Calculated properties

Cl8 Mg2 Na1 Tl1 (space group No. 10) by r²SCAN -> electron mass (at 5° from [10−1]) 0.69 m_e, electron mass (along b) 0.93 m_e, electron mass (at 8° from [101]) 0.99 m_e
Ba2Cu3ScO6 (space group P4/mmm) by r²SCAN -> electron mass (in the ab plane) 0.71 m_e, electron mass (along c) 36 m_e
Li7 Nb8 O24 (space group No. 1) by r²SCAN -> electron mass (at 2° from a) 33 m_e
Mo2 Na3 O6 Sc1 (space group No. 12) by r2SCAN+U -> electron mass (at 16° from c) 6.3 m_e, electron mass (at 16° from the normal to the bc plane) 8.2 m_e, electron mass (along b) 8.6 m_e
MnPaF6 (space group R-3) by r2SCAN+U -> electron mass (in the ab plane) 9.1 m_e, electron mass (along c) 8.1 m_e
ScTi2VO6 (space group P1) by r2SCAN+U -> electron mass (at 17° from the normal to the ac plane) 4.9 m_e, electron mass (at 28° from a) 5.4 m_e, electron mass (at 17° from c) 10 m_e
Ag1 Ba1 La1 S3 (space group No. 63) by r2SCAN+rVV10 -> electron mass (along a) 0.55 m_e, electron mass (along b) 0.99 m_e, electron mass (along c) 1.2 m_e
H3BO3 (space group P32) by r2SCAN+rVV10 -> electron mass (in the ab plane) 0.60 m_e, electron mass (along c) 0.54 m_e
Ag2 F4 Zn1 (space group No. 55) by r²SCAN -> electron mass (along a) 0.42 m_e, electron mass (along b) 0.51 m_e, electron mass (along c) 0.53 m_e
Mg1 O7 P2 V1 (space group No. 2) by r2SCAN+U -> electron mass (at 6° from [10−1]) 0.48 m_e, electron mass (at 14° from [111]) 0.71 m_e, electron mass (at 22° from the normal to the ac plane) 0.81 m_e
RbCd2Cl5 (space group Cmcm) by r2SCAN+rVV10 -> electron mass (along c) 0.42 m_e, electron mass (along a) 0.43 m_e, electron mass (along b) 0.59 m_e
Bi1 Lu1 Se3 (space group No. 160) by r2SCAN+rVV10 -> electron mass (in the ab plane) 0.27 m_e, electron mass (along c) 0.87 m_e
Cs2 La2 S1 Te3 (space group No. 156) by r2SCAN+rVV10 -> electron mass (in the ab plane) 0.56 m_e, electron mass (along c) 0.91 m_e
Ba1 Mo2 O16 P4 (space group No. 14) by r2SCAN+U -> electron mass (normal to the bc plane) 3.2 m_e, electron mass (along c) 8.0 m_e
CaY2H8 (space group Immm) by r²SCAN -> electron mass (along a) 0.59 m_e, electron mass (along c) 0.75 m_e, electron mass (along b) 1.5 m_e
Mg1 Rb1 Te3 Y1 (space group No. 63) by r2SCAN+rVV10 -> electron mass (along a) 0.26 m_e, electron mass (along c) 1.2 m_e, electron mass (along b) 1.2 m_e
chalcopyrite MgSiN2 by r²SCAN -> electron mass (in the ab plane) 0.45 m_e, electron mass (along c) 0.39 m_e
Cl5 Cu1 Ge1 Rb2 (space group No. 36) by r2SCAN+rVV10 -> electron mass (along a) 0.33 m_e, electron mass (along c) 2.2 m_e
Ba2 Li2 O40 P12 Pb7 (space group No. 2) by r²SCAN -> electron mass (at 19° from a) 1.5 m_e, electron mass (at 19° from [1−10]) 4.1 m_e, electron mass (at 3° from the normal to the ab plane) 8.7 m_e
GdInTe2 (space group R-3m) by r2SCAN+rVV10 -> electron mass (in the ab plane) 0.46 m_e, electron mass (along c) 4.2 m_e
Ba3 O6 Sn2 Sr1 (space group No. 164) by r²SCAN -> electron mass (in the ab plane) 0.51 m_e, electron mass (along c) 1.4 m_e
C16H22N2O4S (space group No. 1) by r2SCAN+rVV10 -> electron mass (at 14° from a) 0.69 m_e, electron mass (at 15° from the normal to the ac plane) 3.1 m_e
F3 Fe1 K1 (space group No. 65) by r2SCAN+U -> electron mass (along c) 1.5 m_e, electron mass (along b) 1.8 m_e, electron mass (along a) 1.9 m_e
Ca2Mn(BO3)2 (space group C2/m) by r2SCAN+U -> electron mass (at 11° from c) 0.61 m_e, electron mass (at 11° from the normal to the bc plane) 0.91 m_e, electron mass (along b) 1.1 m_e